{"compound": "Al4Hf2ZrC6", "space_group": "R3m", "system": "neutral C vacancy defect (Vac_C) (site 3 of 6), 52-atom simulation cell", "method": "r2SCAN meta-GGA", "avg. 1NN radial relaxation around the defect (+ outward, − inward) [angstrom]": 0.106, "largest atomic shift in the host crystal [angstrom]": 0.154}
{"compound": "Y2Pd3AgAl4", "space_group": "P-4m2", "system": "neutral Pd vacancy defect (Vac_Pd) (4-fold site), 30-atom simulation cell", "method": "r2SCAN meta-GGA", "avg. 1NN radial relaxation around the defect (+ outward, − inward) [angstrom]": -0.046, "largest atomic shift in the host crystal [angstrom]": 0.078}
{"compound": "TiPdNiAl", "space_group": "F-43m", "system": "neutral antisite Ti on the Ni sublattice (Ti_Ni), 32-atom simulation cell", "method": "r2SCAN meta-GGA", "avg. 1NN radial relaxation around the defect (+ outward, − inward) [angstrom]": 0.077, "largest atomic shift in the host crystal [angstrom]": 0.091}
{"compound": "Mg2Au9Zn", "space_group": "P4/mmm", "system": "neutral Au vacancy defect (Vac_Au) (site 1 of 4), 24-atom simulation cell", "method": "r2SCAN meta-GGA", "avg. 1NN radial relaxation around the defect (+ outward, − inward) [angstrom]": -0.051, "largest atomic shift in the host crystal [angstrom]": 0.085}